Calculated properties

Calculations on the reaction Ru(Me-amd)2(CO)2* → Ru(Me-amd)(CO)2* + Me-amd* on Ru(0001) precovered with 5.0 H per nm² (1.59 nm² cell, Me-amd: N,N'-dimethylacetamidinate) with rev-vdW-DF2 (remark: the search may have missed a lower arrangement of the layer) yield a dTS(Ru-N), breaking bond of 2.91 Å.